Computed values

Calculations on Zr2GeC [R3m] with DFT (LDA) yield a heat of formation of -0.88 eV/atom.

With r2SCAN+SOC, we obtain for SrMgZn₂ [Amm2] a mean atomic volume of 24.9 A^3/atom.

Calculations on galena (PbS) [Fm-3m] (+1% uniaxial strain along [110]) with optB88-vdW yield a softest optical mode frequency at q = 0 (negative if unstable) of 19.28 cm⁻¹.

With MS-B86bl, we obtain for V2Mn [I4/mmm] (-1% biaxial strain in the (110) plane) a calculated energy band gap of 0.00 eV.

Calculations on Sr₂Ru₄Si₂AsP [Amm2] with DFT-r2SCAN yield a unit cell dimension a of 5.913 Å, a cell parameter along the b axis of 5.912 Å, a c of 10.52 Å, a theoretical density of 6.697 g/cm^3, a ⟨d_NN⟩ of 2.523 Å and a shortest center-to-vertex distance in the P coordination polyhedron of 2.308 Å.

With HSEsol, we obtain for Ge₂Si₃ [R3m] a calculated minimum vertical band gap of 1.741 eV.

Calculations on Ta₅Ru₃ [P4/mmm] with DFT (LDA) (remark: doubtful: the average over energy may be far from the value at the Fermi level itself, and can even change the other way) yield a D(E) averaged from about 0.2 eV below to about 0.2 eV above E_F of 1.057 states/eV per atom.

With optB88-vdW, we obtain for NbPtCu [P6̄m2] an in-plane ρλ product of 8.624 10⁻¹⁶ Ω m² and a ρ_0λ along c of 6.387 10⁻¹⁶ Ω m².